First-principles data

Task: estimate the r2SCAN-D4//ωB97X-D3(BJ) result for the process e⁻ + CHF2CF2CH2F → CHF2CF2⁻ + CH2F (DEA, gas phase) (parent molecule: 1,1,2,2,3-pentafluoropropane) (remark: not checked against measurements).
Answer: thermochemical threshold energy at 0 K 2.29 eV

Q: What does r2SCAN-D4//ωB97X-D3(BJ) give for the gas-phase dissociative electron attachment e⁻ + LaOCl → LaCl + O⁻ (remark: not checked against measurements; a ground state's spin is unsure)?
A: The thermochemical threshold energy at 0 K is 6.15 eV.

Task: estimate the DFT (r2SCAN) result for a Zn atom (bonded to 5 O; to 4 O without the defect; 3.99 Å from the defect) at interstitial H (charge -1; as H on metal; nearest metals Zn at 1.6 Å, In at 1.8 Å, Zn at 3.0 Å, Ga at 3.2 Å and In at 3.3 Å) in amorphous InGaZnO4 quenched at 270 K/ps (remark: not checked against measurements; a learned potential made the glass; usually not the lowest form at this charge; includes a lasting rearrangement of the glass; without the cell's charged background, about 0.2 eV higher per unit of positive charge; with the core hole its sign may differ).
Answer: initial-state Zn 1s binding-energy shift (relative to its element's mean in the defect-free film) -0.74 eV and initial-state Zn 1s binding-energy shift (relative to the same atom without the defect) -0.56 eV

Task: estimate the HSE06 + Boltzmann transport with a constant mean free path result for tetragonal SrSnP [#129] (r2SCAN-optimized geometry) (remark: not checked against measurements; without dispersion, so weakly bound layers or chains may lie too far apart).
Answer: transverse orbital magnetoresistance Δρ/ρ (averaged over three axes, with field times mean free path at 100 T nm) 0.61 %, transverse orbital magnetoresistance Δρ/ρ (averaged over three axes, with field times mean free path at 1000 T nm) 19 %, longitudinal orbital magnetoresistance Δρ/ρ (averaged over three axes, with field times mean free path at 100 T nm) 0.14 % and longitudinal orbital magnetoresistance Δρ/ρ (averaged over three axes, with field times mean free path at 1000 T nm) 4.0 %

Task: estimate the DFT (r2SCAN) result for the polar Pca2₁ phase of ZrO2 with 6.25 cat.% Y and compensating vacancies on 1.56% of O sites, the Y filling adjacent cation planes perpendicular to b in turn (polarization flipped uniformly in a stress-free Zr30Y2O63 cell, Pbcm route with oxygen moving to the other side of the cation planes) (remark: the same calculation in r2SCAN+rVV10 missed its lab check; real films switch at far lower fields).
Answer: intrinsic coercive field from the path's steepest slope (forward) 15.3 MV/cm and intrinsic coercive field from the path's steepest slope (backward) 15.8 MV/cm

Q: What does PBEsol on rescaled r2SCAN geometries give for a freestanding NW (wire axis ∥ [111], D = 1.27 nm) of cubic Al (aluminium) [#225] (55 atoms per unit cell) (remark: this method missed its lab check on elements' work functions)?
A: The work function is 4.17 eV.

Task: estimate the a collision-limit estimate on PBE0-D3(BJ) result for the gas-phase reaction GeMe3(CH2Ph) → GeMe3 + CH2Ph (remark: not checked against measurements).
Answer: log10 of an upper bound on the high-pressure rate constant in s⁻¹ (200 °C) -11.1, log10 of an upper bound on the high-pressure rate constant in s⁻¹ (300 °C) -5.7 and log10 of an upper bound on the high-pressure rate constant in s⁻¹ (400 °C) -1.9

Task: estimate the DFT (r2SCAN) result for planar-constrained hexagonal h-AlN with 16.7% of the cations replaced by Sc (fully relaxed, single Al40Sc8N48 SQS).
Answer: lattice constant a 3.362 Å and lattice constant c 4.219 Å

Task: estimate the DFT (r2SCAN) result for interfacial N in the Rh(111)/Ta-TaN(0001) coincidence interface (Ta-terminated TaN, WC structure type) (solute coverage 1 atom per 1.00 nm², 16:13 coincidence cell, 13.9° rotation, TaN strained 1.5% and 1.5%) (remark: not checked against measurements; an idealized interface, with no sites tried inside the TaN; the host has moments that may be an artifact; the conductor would break within itself first).
Answer: free-surface segregation energy from an interstitial site in bulk Rh (negative if bound) (solute on the TaN fracture surface) -4.68 eV

Task: estimate the CCSD(T)//ωB97X-D3(BJ) result for the gas-phase dissociation SnMe(NH2)2 → SnMe(NH2) + NH2 (remark: not checked against measurements).
Answer: bond dissociation energy at 0 K 1.58 eV

Q: What does optB88-vdW//rev-vdW-DF2 give for the reaction of adsorbed SiH4 with adsorbed I to form adsorbed SiH3 and HI on the Si-terminated (210) surface of TiSi (lattice constants b < c < a) (remark: not checked against measurements)?
A: The reaction energy (each species adsorbed separately) is 1.13 eV.

Q: What does PBE0-D3(BJ)//ωB97X-D3(BJ) give for the gas-phase dissociation ZnCl(NMe2) → ZnCl + NMe2 (remark: not checked against measurements)?
A: The bond dissociation energy at 0 K is 2.67 eV.

Task: estimate the DFT (r2SCAN) result for polar orthorhombic (Pca21) HfO2 with Er on 12.5% of the cation sites and compensating vacancies on 3.12% of the O sites (stress-free, one quasi-random Hf28Er4O62 cell, uniform polarization reversal with oxygen crossing the cation planes, through Pbcm) (remark: not checked against measurements).
Answer: switching barrier 190.6 meV per formula unit, energy of the reversed state relative to the start, with the dopants left in place 21.7 meV per formula unit and spontaneous polarization (half the charge switched along c) 70.3 μC/cm²

Task: estimate the RPBE ΔSCF on r2SCAN+rVV10 geometries result for a surface Ti atom (bonded to 5 N, and to N of the adsorbate; level with the adsorbate-free surface's top heavy atom; one of 2 alike) beside intact adsorbed Zr(NMe2)4 on bare TiN(100) surface (coverage = 0.86/nm2) (remark: its lab check passed, but had no case like this; its calibration, in a metal, may not carry over).
Answer: core-level Ti 2p3/2 binding energy (from the Fermi level, calibrated to one measured line) 454.90 eV

Q: What does HSE06 + Boltzmann transport with a constant mean free path give for HfBi2 [Pnnm] (r2SCAN structure, axes c < a < b) (remark: not checked against measurements; without dispersion, so weakly bound layers or chains may lie too far apart)?
A: The transverse orbital magnetoresistance Δρ/ρ (averaged over three axes, with field times mean free path at 100 T nm) is 5.6 %, the transverse orbital magnetoresistance Δρ/ρ (averaged over three axes, with field times mean free path at 1000 T nm) is 130 %, the longitudinal orbital magnetoresistance Δρ/ρ (averaged over three axes, with field times mean free path at 100 T nm) is 1.6 % and the longitudinal orbital magnetoresistance Δρ/ρ (averaged over three axes, with field times mean free path at 1000 T nm) is 13 %.

Task: estimate the transition-state theory on RPBE//r2SCAN+rVV10 result for the reaction Si2H5* → SiH2* + SiH3* (decomposition of an adsorbed fragment; the group's SiH3 moves to a surface Si atom that is three or more bonds from its site, and its Si atom bonds to a surface Si atom that is two bonds from its site) at the two atoms of one dimer (Si-Si2H5 and Si-H) on otherwise unpassivated Si(001)-(2×1) (2.36 nm² surface cell) (remark: r2SCAN+rVV10 missed its lab check on barriers; a state with two lone dangling bonds may have a lower, spin-polarized form; other bonds change too).
Answer: log10 of the rate constant of crossing the barrier in s⁻¹ (400 °C) 0.2, log10 of the rate constant of crossing the barrier in s⁻¹ (600 °C) 3.0, log10 of the rate constant of crossing the barrier in s⁻¹ (800 °C) 4.7 and log10 of the rate constant of crossing the barrier in s⁻¹ (1000 °C) 6.0

Q: What does hybrid DFT (HSE06) give for the B_Si-B_Si complex in 4H-carborundum (lowest-energy configuration for each charge state) (remark: not checked against measurements)?
A: The lowest principal value of the elastic dipole (positive if it expands the crystal) (charge 0) is -20.3 eV, the middle principal value of the elastic dipole (positive if it expands the crystal) (charge 0) is -16.1 eV and the highest principal value of the elastic dipole (positive if it expands the crystal) (charge 0) is -5.9 eV.

Q: What does DFT (r2SCAN) give for an In atom (bonded to 5 O; 3.98 Å from the defect) at an O vacancy (charge 0; the missing O was bonded to 1 In, 1 Ga and 2 Zn; nearest metals Zn at 1.5 Å, Ga at 1.7 Å, In at 1.9 Å, Zn at 2.6 Å and Zn at 3.6 Å) in amorphous In-Ga-Zn oxide (In:Ga:Zn = 2:1:2) (remark: not checked against measurements; a learned potential made the glass; with the core hole its sign may differ)?
A: The initial-state In 1s binding-energy shift (relative to its element's mean in the defect-free film) is -0.03 eV and the initial-state In 1s binding-energy shift (relative to the same atom without the defect) is -0.01 eV.

Q: What does DFT (r2SCAN) give for antipolar orthorhombic (Pbca) HfO2 with Y on 12.5% of the cation sites and F on 6.25% of the anion sites (stress-free, one quasi-random Hf28Y4O60F4 cell) (remark: not checked against measurements)?
A: The energy relative to the polar Pca21 phase is -13.0 meV per formula unit.

Task: estimate the DFT (r2SCAN) result for the coincidence interface of Cu(111) with bcc Ta(110) (matched at 14:10 surface cells, rotated by 10.2°, Ta strained by 3.1% and -2.7%) (remark: an idealized interface).
Answer: lowest formation energy of an interfacial Cu vacancy (against bulk Cu) 0.51 eV and lowest formation energy of an interfacial Cu interstitial (against bulk Cu) 2.20 eV

Q: What does r2SCAN ΔSCF on r2SCAN+rVV10 geometries give for a Cl atom (in HCl, which has no bond to the surface; bonded to H; accepting an H bond from O, donating an H bond to O) of reacted PCl3 (split into Cl2P (on O) and HCl (with H from the slab, with no bond to the surface)) on hydroxylated α-Al2O3 (0001) facet with bridge-bonded OH at a surface concentration of 15.3/nm² (coverage = 0.73/nm2) (remark: not checked against measurements; other products may be lower)?
A: The core-level Cl 2p3/2 binding-energy shift (relative to Cl bonded to P in gaseous PCl3) is -3.46 eV, the initial-state part of the Cl 2p3/2 shift (relative to Cl bonded to P in gaseous PCl3) is -3.05 eV and the final-state (screening) part of the Cl 2p3/2 shift (relative to Cl bonded to P in gaseous PCl3) is -0.41 eV.

Q: What does r2SCAN with semicore states give for an In atom (bonded to 5 O at 2.08 to 2.22 Å) in amorphous In2O3 (defect-free, quenched sample 1) (remark: such values missed their lab check, which had only other elements; a learned potential made the glass)?
A: The quadrupole coupling C_Q of ¹¹⁵In is 268 MHz.

Task: estimate the r2SCAN+rVV10 result for WF6 adsorbed on hydroxylated bixbyite Y2O3(111), with 3.1 bridging OH per nm² (coverage 0.52 per nm², intact) (remark: a bond of the surface opens).
Answer: net Bader charge on the adsorbate -0.82 e and vacuum level shift on adsorption 0.86 eV

Q: What does ωB97M-V//r2SCAN+rVV10 give for CH4 adsorbed on amorphous SiO2 with 4.1 OH per nm² (coverage 0.69 per nm², intact) (remark: the same calculation in r2SCAN+rVV10 missed its lab check; one small patch, and a learned potential made the glass; the surface is metastable, as it has a lower form)?
A: The adsorption energy (negative if bound) is -0.22 eV.

Task: estimate the rev-vdW-DF2 result for an ordered monolayer of the amine C8H19N (R-NH2 → RNH2*, R = octyl) on Cu(100) (clean surface) (5.26 molecules/nm², 2 per cell) (remark: this kind of calculation missed its lab check; such changes were mostly too negative).
Answer: change in work function on coating -2.85 eV

Task: estimate the DFT (r2SCAN) result for an In atom (with a share of the trapped electrons; neighbours O at 2.17, 2.18, 2.19, 2.49 and 2.53 Å; nearest metal Zn at 2.98 Å; 1.95 Å from the defect) at an O vacancy (charge 0; the missing O was bonded to 2 In and 2 Zn; nearest metals Zn at 1.6 Å, In at 2.0 Å, Zn at 2.1 Å, In at 2.3 Å and Zn at 3.4 Å) in amorphous In-Zn oxide (In:Zn = 1:1) (remark: a learned potential made the glass; it may ionize in a larger cell).
Answer: gain of s electrons in the atom's sphere (relative to the same atom without the defect) 0.07

Task: estimate the r2SCAN+rVV10 result for the reaction Si-CH3 + HF → Si-F + CH4 of one molecule with one Si-CH3 bond in porous organosilica glass (SiCOH) with Me/Si = 2/3 (simulation cell: Si27C18O45H54) (attack on Si bonded to 3 O and 1 C, cleaving one typical 1.84 Å bond to C that carries 3 H and 1 Si, at 110°, 111° and 112° to that bond) (remark: not checked against measurements; the glass is a bond-switching model).
Answer: energy of the molecule beside the bond before it reacts (relative to the free gas and the empty glass) -0.50 eV

Q: What does transition-state theory on HSE06-D3(BJ)//r2SCAN+rVV10 give for the reaction N-H* + Ru(EtCp)2 → N-Ru(EtCp)* + EtCpH (Ru(EtCp)2 = bis(ethylcyclopentadienyl)ruthenium) at a full inhibitor layer of butyltrihydroxysilane (bound by Si(nBu)(OH)3 + NH2* → SiC4H11O3* + NH3; 3.4 per nm²) on a-Si3N4 surface bearing 4.3 NH2 groups and 4.3 NH groups per nm² (surface cell area 1.16 nm², p = 10 Pa) (remark: not checked against measurements; from a constrained structure, not a true saddle; its edge-sharing tetrahedra may be unusually reactive; one patch of a glass that a learned potential made; the final products' energy is unknown; the slab has a lower form; with estimated vibrations)?
A: The log10 of the net rate per site in s⁻¹, ignoring competing reactions (150 °C) is -69.5, the log10 of the net rate per site in s⁻¹, ignoring competing reactions (250 °C) is -56.5 and the log10 of the net rate per site in s⁻¹, ignoring competing reactions (350 °C) is -47.7.

Q: What does ωB97M-V/C-PCM//B3LYP-D4 give for the aqueous reaction Si(NH2)3(N(CH3)2) + H3PO4 → CH3(NHCH3) + Si(NH2)3(OP(O)(OH)2) (non-ionized species at 1 mol·L⁻¹ in pure water, solvent not modeled explicitly) (remark: checked against only a few measurements)?
A: The Gibbs energy of reaction at 25 °C is -82.5 kJ/mol.

Q: What does ωB97M-V//ωB97X-D3(BJ) give for the gas-phase dissociative ionization e⁻ + InBr3(NHMe2) → InBr2(NHMe2) + Br⁺ + 2 e⁻ (remark: not checked against measurements)?
A: The thermochemical threshold energy at 0 K is 15.19 eV.

Q: What does HSE06 on r2SCAN+rVV10 geometries give for t-Hf0.5Zr0.5O2:Ga (P42/nmc) with 6.25% Ga on the cation sublattice and 1.56% charge-compensating V_O on the O sublattice (coherent with the (111) plane of the polar phase at 0% biaxial strain, in its own most stable orientation, one SQS supercell (Hf15Zr15Ga2O63)) (remark: the same calculation in r2SCAN+rVV10 missed its lab check; the tetragonal cell is distorted, and is tetragonal only on average)?
A: The energy relative to the polar Pca21 film is 15.6 meV per formula unit.

Q: What does B2GP-PLYP-D3(BJ)//ωB97X-D3(BJ) give for the gas-phase DEA reaction BCl2(PH3) + e⁻ → BCl(PH3) + Cl⁻ (remark: not checked against measurements; a ground state's spin is unsure; a ligand is only loosely held, with no true bond)?
A: The thermochemical threshold energy at 0 K is 0.84 eV.